DFT results

We ran PET-OMAD-S (machine-learned potential) on Ba5Ga5Al [P-6m2, hexagonal] and found that its K0 is 27 GPa.

We ran MACE-MPA-0 (machine-learned potential) on Mn3Co4Pt3 [P3m1] and found that its K0 is 160 GPa.

When NaIn2Br3 [Immm, orthorhombic] is calculated with GAM, the K0 is 15 GPa.

When Hf4FeIr3 [I4/mmm, tetragonal] is calculated with DFT-r2SCAN (remark: doubtful), the K0 is 200 GPa.

When TiIn2AlO6 [R3, rhombohedral] is calculated with CHGNet 0.3.0 (machine-learned potential), the K0 is 140 GPa.

When InTlH6 [Fm-3m] is calculated with DFT-PBEsol, the K0 is 45 GPa.

We ran vdW-DF-C09 on VAu3 [Pm-3m, cubic] and found that its K0 is 166 GPa.

We ran PET-OMat-S+D3(BJ) (machine-learned potential) on ordered Rb0.8Cs0.2I [Immm, orthorhombic] and found that its K0 is 11 GPa.